## RbSbO2 in C2/c, (001) surface, 4.7 Å film
hybrid DFT (HSE06) results
calculated band gap: 3.6 eV

## NaCaP (sodium calcium phosphide) in F-43m, cubic, (110) face, 14.2 Å thick film
optB88-vdW results
calculated minimum direct energy gap: 1.487 eV

## Hf2Ti2Al3 in Cmmm, neutral Hf-on-Ti antisite, 28-atom cell, from the pure elements
DFT-PBEsol results
E_form: 0.0 eV

## Ti3CuGa3 in C2/m
DFT-PBEsol results
average volume per atom: 15 Å^3/atom

## Ta-Mn-Fe compound Ta5Mn4Fe in P4/mmm, tetragonal
hybrid DFT (HSE06) results
density of states N(E) averaged over approximately EF ± 0.2 eV: 0.297 states/eV per atom
DOS spin polarization near EF: 47.83 %
maximum site-projected spin moment: 1.784 μ_B

## Ba2Ga3Si (barium gallium silicide) in Fmmm, orthorhombic, neutral gallium on the silicon site, 24-atom cell, chemical potentials of the pure elements
vdW-DF results
remark: doubtful: it includes the strain energy of another functional's geometry
E_form: 0.1 eV

## NiWO4 (nickel tungsten oxide) in P21/c, monoclinic
DFT-PBEsol results
lowest zone-centre optic mode frequency (negative when imaginary): -72.50 cm^-1

## In7Sn2 in P-31m, neutral In vacancy (next to 6 In and 6 Sn), 27-atom cell, In-rich
PET-OMAD-S (machine-learned potential) results
E_form: 0.4 eV